Q: What does DFT-HSE06 give for V_In⁰ in InAl₃P₃As (space group R3m) (periodic cell with 32 atoms) (remark: doubtful: the moment doesn't fit the electron count, so bands are partly filled on this k-mesh)?
A: The calculated widest gap near the Fermi level is 1.005 eV, the calculated gap between filled and empty levels is 0.000 eV, the net spin moment of the cell is 1.5 μB and the largest spin moment on one atom is 0.350 μB.